DFT results

Compound	Symmetry	System	Functional	Z(E<sub>F</sub>) from r2SCAN-based G0W0	G0W0 band narrowing at the Fermi level (r2SCAN starting point) [%]	Occupied quasiparticle bandwidth from one-shot GW on r2SCAN [eV]
rubidium tantalum tungsten nitride (Rb<sub>4</sub>Ta<sub>5</sub>W<sub>10</sub>N<sub>20</sub>)	#38	start: r²SCAN	G₀W₀@r2SCAN	0.71	-16	2.32
Mg2Pd6B	Fm-3m	start: r²SCAN	G₀W₀@r2SCAN	0.71	12	6.39
AgMg3Te4	P-43m	start: r²SCAN	G₀W₀@r2SCAN	0.58	-5	3.83